DFT results

With transition-state theory on r2SCAN+rVV10, we obtain for the reaction Si-O + HF → Si-F + H-O of one molecule with one Si-O bond in Si36O75H6 model of amorphous SiO2 with a 1:6 OH-to-Si ratio (one representative site, d(Si–O) = 1.62 Å, ∠Si–O–Si = 142°, attacked Si bound to 4 O, leaving O to 2 Si) (remark: not checked against measurements; the glass is a bond-switching model; no tunnelling or back reaction) a log10 of the prefactor in s⁻¹ (including the zero-point term, 900 °C) of 12.7.
Calculations on the etch step *MoOF3 + *F → MoOF4(g) (the Mo is an adatom, and takes F from the terrace) on Mo(110) with a terrace F coverage of 0.9 nm⁻² (1.12 nm² supercell) with r2SCAN+rVV10 (remark: not checked against measurements; a lower path may exist; other bonds change too) yield an activation barrier of 0.77 eV, a reverse barrier (from the adsorbed products) of 0.84 eV and an overall barrier (largest rise from any state to a later one, desorption included) of 4.80 eV.
With r2SCAN on HSE06 geometries, we obtain for Ga on Zn's site next to a vacancy of Zn in wurtzite ZnO [P63mc] (charge +1, spin 1, about Cs symmetry, nucleus: Zn with 4 O at 1.93 to 2.01 Å, 2.01 Å from the atom with the most spin, mean of 2 alike) (remark: the isotropic part lacks core polarization) an isotropic ⁶⁷Zn hyperfine coupling a of -9.90 MHz and an axial ⁶⁷Zn hyperfine coupling b (A∥ = a + 2b) of 1.30 MHz.
Calculations on one Li adatom on unsupported graphene with one missing C atom, under 2% biaxial tension (where the adatom comes to rest) with r2SCAN+rVV10 (remark: this method missed its lab check) yield a distance from the sheet's mid-plane of 1.43 Å.
With r²SCAN, we obtain for an In atom (neighbours O at 2.11, 2.11 and 2.14 Å; nearest metal In at 3.16 Å; 1.76 Å from the defect) with the most spin in its sphere at an O vacancy (charge +1; the missing O was bonded to 1 In, 1 Ga and 2 Zn; nearest metals In at 1.8 Å, Zn at 2.2 Å, Zn at 2.6 Å, Ga at 3.0 Å and Ga at 3.6 Å) in amorphous In-Ga-Zn oxide (In:Ga:Zn = 3:1:2) (remark: a learned potential made the glass; this form is never the stable one in HSE06) a net s spin on the atom (in its PAW sphere) of 0.150 electrons, a net p spin on the atom (in its PAW sphere) of 0.086 electrons and a net d spin on the atom (in its PAW sphere) of 0.000 electrons.
With r2SCAN+rVV10, we obtain for butylamine adsorbed on clean W(110) surface (surface cell area 1.13 nm²) a molecular adsorption energy (negative if bound) of -1.80 eV.
With r²SCAN, we obtain for hcp Ru(0001) (bottom) / NiAl(110) in the CsCl structure (top) (from bottom to top, 13:7 cell coincidence, strain no more than 1.1%, close-packed rows aligned) (remark: this method missed its lab check; an idealized interface) a work of adhesion (between the lower Ru and the upper NiAl) of 4.10 J/m².
With PBE0-D3(BJ), we obtain for the gas-phase reaction Si(NMe2)3(OEt) → Si(NMe2)3 + OEt a Si-O distance to the leaving ligand in the reactant of 1.647 Å, a total Wiberg-Mayer bond order to the leaving ligand of 0.74, a relaxed force constant of the bond that breaks of 439 N/m, a Bader charge on the leaving ligand in the reactant of -0.83 e and an electronic dissociation energy to unrelaxed fragments of 505 kJ/mol.